FeSi (Pnma), dilute Sb solute by r2SCAN => heat of solution of Sb 1.23 eV, heat of solution of Sb at saturation 1.23 eV, change of volume by one atom of Sb 10.0 Å³, excess of the heat at saturation over that from the element 0.00 eV
cobalt nickel silicide Co3NiSi4 (P1), Sb in dilute solid solution by r2SCAN => heat of solution of Sb 2.75 eV, heat of solution of Sb at saturation 2.75 eV, change of volume by one atom of Sb 10.6 Å³, excess of the heat at saturation over that from the element 0.00 eV